Computed values

zinc-blende GaSb (space group F-43m), W on Ga's site, charge +1, 2 unpaired electrons, no free-carrier scattering, 1e20 defects/cm³
functional: PBEsol (partly with r2SCAN force constants) + T-matrix and Boltzmann transport
remark: the same calculation in r2SCAN missed its lab check on dopants that give free carriers; the defect's scattering is probably a little low; leaves out scattering by the defect's spin or reorientation; the host's gap nearly or wholly closes in this functional
κL (300 K, defect IFC perturbation only): 17.3 W/(m·K)

gallium nitride, Bi-on-Ga substitution (Bi_{Ga}), q = +2, defect density 1×10²⁰ cm⁻³, without phonon-carrier scattering, orientational average
functional: r2SCAN + T-matrix and Boltzmann transport
remark: this method missed its lab check on dopants that give free carriers; the defect's scattering is probably a little low
LTC at 300 K with a 20 nm boundary MFP: 15.6 W/(m·K)
LTC at 300 K with a 100 nm boundary MFP: 31.9 W/(m·K)
LTC at 300 K with a 1000 nm boundary MFP: 53.0 W/(m·K)

cubic diamond (carbon), substitutional Se (Se_{C}), q = +1, S = 1/2, n_def = 1 × 10²⁰ cm⁻³, no scattering by free electrons or holes
functional: r2SCAN + T-matrix and Boltzmann transport
remark: this method missed its lab check on dopants that give free carriers; leaves out scattering by the defect's spin or reorientation
lattice thermal conductivity at 300 K with defect scattering from the mass difference only: 587 W/(m·K)
κL (300 K, defect IFC perturbation only): 503 W/(m·K)

4H-silicon carbide (space group No. 186), Mo-on-Si substitution (Mo_{Si}), 4H polytype, quasi-cubic silicon site, q = +1, 1 unpaired spin, without phonon-carrier scattering, defect density 1e20 cm⁻³, orientation-averaged
functional: r2SCAN + T-matrix and Boltzmann transport
remark: this method missed its lab check on dopants that give free carriers; the defect's scattering is probably a little low; leaves out scattering by the defect's spin or reorientation; rough, as its electronic state depends on the k-points
κL (300 K, defect IFC perturbation only): 253 W/(m·K)

zinc selenide, C-on-Zn substitution (C_{Zn}), neutral, defect concentration 1 × 10²⁰ cm⁻³
functional: PBEsol (partly with r2SCAN force constants) + T-matrix and Boltzmann transport
remark: the same calculation in r2SCAN missed its lab check; from a small supercell, whose images affect the defect strongly
LTC at 300 K with a 20 nm boundary MFP: 3.07 W/(m·K)
LTC at 300 K with a 100 nm boundary MFP: 5.23 W/(m·K)
LTC at 300 K with a 1000 nm boundary MFP: 7.91 W/(m·K)

indium arsenide, interstitial Zn (Zn_{i}), defects of charge +2, ignoring scattering from mobile carriers
functional: r2SCAN + T-matrix and Boltzmann transport
remark: this method missed its lab check on dopants that give free carriers; the defect's scattering is probably a little low; the host's gap nearly or wholly closes in this functional
κph (T = 300 K, n_def = 1 × 10¹⁷ cm⁻³): 24.1 W/(m·K)
κL at 300 K with 1 × 10¹⁸ defects/cm³: 23.9 W/(m·K)
κ_lat(300 K) at a defect concentration of 1×10¹⁹ cm⁻³: 21.9 W/(m·K)
κL at 300 K with 1 × 10²⁰ defects/cm³: 14.8 W/(m·K)
lattice thermal conductivity at 300 K for a defect concentration of 1 × 10²¹ cm⁻³: 7.20 W/(m·K)

indium gallium zinc oxide (space group No. 160), Sr-on-Ga substitution (Sr_{Ga}), ordered structure, charge state -1, phonon-carrier scattering neglected, defect concentration 1×10²⁰ cm⁻³, directionally averaged
functional: PBEsol (partly with r2SCAN force constants) + T-matrix and Boltzmann transport
remark: the same calculation in r2SCAN missed its lab check on dopants that give free carriers; the defect's scattering is probably a little low; the real, disordered material conducts heat much less well
κL (300 K, defect IFC perturbation only): 17.7 W/(m·K)

rutile tin dioxide, Se-on-O substitution (Se_{O}), charge state 0, optimized geometry with off-center Se, 1E20 defects/cc
functional: PBEsol (partly with r2SCAN force constants) + T-matrix and Boltzmann transport
remark: the same calculation in r2SCAN missed its lab check
κL (⊥ c, 300 K): 22.8 W/(m·K)
lattice contribution to the thermal conductivity in the c direction at 300 K: 32.9 W/(m·K)